First-principles data

Crystal	Symmetry	Method	Result
Re3B2	P-3m1	r²SCAN+rVV10	density 17.03 g/cm3; formation energy with respect to competing phases 125 meV atom⁻¹; crystal binding energy relative to isolated atoms 7.51 eV atom⁻¹; Fermi-level density of states 0.44 per eV per atom
BiCuBaAs	I4/mmm	r2SCAN	density 7.24 g/cm3; formation energy with respect to competing phases 37 meV atom⁻¹; crystal binding energy relative to isolated atoms 3.42 eV atom⁻¹; Fermi-level density of states 0.44 per eV per atom
Au<sub>2</sub>KSi<sub>2</sub>	I4/mmm	PBEsol	density 8.24 g/cm3; Fermi-level density of states 0.44 per eV per atom
NaAuC<sub>2</sub>N<sub>2</sub>	R-3m	r2SCAN	density 4.48 g/cm3; formation energy with respect to competing phases 133 meV atom⁻¹; crystal binding energy relative to isolated atoms 4.99 eV atom⁻¹
SrGeSb	Cmcm	r2SCAN	density 5.32 g/cm3; crystal binding energy relative to isolated atoms 3.34 eV atom⁻¹; Fermi-level density of states 0.568 per eV per atom
InSb<sub>5</sub>	Immm	r²SCAN+rVV10	density 7.01 g/cm3; crystal binding energy relative to isolated atoms 2.76 eV atom⁻¹; Fermi-level density of states 0.432 per eV per atom
SnTlSeCl	Pmmn	optB86b-vdW	density 6.41 g/cm3; formation energy with respect to competing phases 19 meV atom⁻¹
AlC2N3Te	Pmmn	r²SCAN+rVV10	density 2.76 g/cm3; formation energy with respect to competing phases 452 meV atom⁻¹; crystal binding energy relative to isolated atoms 5.19 eV atom⁻¹